Calculated properties

PBEsol gives WP (space group P-6m2) (on the lattice of NbP) (remark: without LO-TO splitting) a top optical phonon of 351 cm-1.
WC gives Fe3Co2Ni (space group P4/mmm) (+5.4% shear strain between [100] and [001]) a net moment of 2.07 μB/atom.
PBE gives trigonal zinc silicon nitride (ZnSiN2) (space group P3m1) an elastic Debye temperature of 663.3 K.
PBEsol gives tetragonal ordered Al0.75In0.25 (space group I4/mmm) (-2% biaxial strain parallel to (001)) a lattice constant a of 4.146 Å.